First-principles data

Ag2MgSnSTe3 in Cc by r2SCAN -> transverse acoustic velocity v_T in polycrystalline form 1.592 km s⁻¹, Debye temperature Θ_D from the average sound velocity 169.9 K
L10 CoPt in P4/mmm, -1.5% (001) biaxial strain by PBEsol+DMFT -> maximum long-time d-shell magnetic moment in the paramagnetic phase 1.171 μ_B, maximum instantaneous local moment of a d shell 1.762 μ_B, mass enhancement m*/m 2.599
2H-ScCuO2 in P63/mmc, +1.5% uniaxial strain along [0001] by GLLB-SC (remark: doubtful) -> orientationally averaged effective hole mass (harmonic average) 5.760 m0
CsRbHgTe in P4₂22 by PBEsol -> E_form -0.7 eV/atom
Fe₅Ga₄Si in P4/mmm by BEEF-vdW -> net magnetic moment μ 0.2 Bohr magnetons per atom
Zr₂CrWTa₄C₈ in P1̄, +1.5% (001) biaxial strain by r2SCAN -> N(E) within ~0.4 eV of E_F 0.308 states/eV per atom, spin polarization near E_F -0.29 %, largest local magnetic moment (spin contribution) 2.446 μ_B, E_strained − E_unstrained 9.697 meV atom⁻¹, avg. in-plane stress (+ = tension) 8.973 GPa
TiNb₃Co₇Al in R3m by PBEsol+DMFT -> maximum long-time d-shell magnetic moment in the paramagnetic phase 0.329 μ_B, maximum instantaneous local moment of a d shell 1.760 μ_B, mass enhancement m*/m 1.365
NiIr₅ in Cmmm, +2% (001) biaxial strain by PBEsol -> N(E) within ~0.2 eV of E_F 1.253 states/eV per atom, E_strained − E_unstrained 16.93 meV atom⁻¹, avg. in-plane stress (+ = tension) 9.811 GPa